Y2Fe3Ni [R-3m] by r2SCAN meta-GGA → DOS at the Fermi level 0.71 per eV per atom
Al4CaIr2 [Pnma, no. 62] by r2SCAN meta-GGA → DOS at the Fermi level 0.47 per eV per atom